Simulation summary

1. cubic MgNi<sub>2</sub>Al (space group Fm-3m), neutral Al on the Mg site (Al<sub>Mg</sub>), 32-atom supercell, elemental reference states: PET-OMat-S (machine-learned potential) formation energy -1.02 eV
2. tetragonal BaPtGa<sub>3</sub> (100) surface (space group I4mm), 13.4 Å thick film: HSE06 (remark: doubtful: it includes the strain energy of another functional's geometry) surface energy 0.84 J/m²
3. cubic WCo<sub>2</sub> (space group Fd-3m): r²SCAN+rVV10 density of states within about 0.4 eV of the Fermi level 1.057 states/eV per atom, spin polarisation near the Fermi level -28.98 %, largest spin moment on one atom 1.880 μB
4. tetragonal Sc<sub>5</sub>Pt<sub>4</sub>Ga (110) surface (space group P4/mmm), 9.3 Å thick film: HSE06 (remark: doubtful: it includes the strain energy of another functional's geometry) surface energy 1.23 J/m²
5. triclinic Fe<sub>8</sub>Pt<sub>6</sub>CoPd (space group P-1): r²SCAN+rVV10 (remark: doubtful: the cells may differ in a second way, such as a distortion that only some of them made, so their differences needn't come from the stated change) density of states within about 0.4 eV of the Fermi level 0.515 states/eV per atom, spin polarisation near the Fermi level -55.17 %
6. monoclinic WMoS<sub>2</sub>Te<sub>2</sub> (space group Pm), two-dimensional (2D) nanosheet, 1L: LDA (remark: doubtful) electron affinity 4.97 eV
7. monoclinic HfPt<sub>2</sub>NiSi<sub>4</sub> (space group Pm): r2SCAN lattice constant a 5.417 Å, lattice constant b 3.707 Å, lattice constant c 5.946 Å
8. orthorhombic Ti<sub>2</sub>CoNiSi<sub>2</sub> (010) surface (space group Pmc2<sub>1</sub>), 6.9 Å thick film: r2SCAN work function 3.83 eV